DFT results

* SiF2CH3 on Si-terminated ZrSi2(021) (cell axes c < a < b): rev-vdW-DF2 net Bader charge on the adsorbate -0.28 e, work function change on adsorption (one adsorbate per 0.92 nm²) -0.34 eV, highest harmonic wavenumber of the adsorbate 3025 cm-1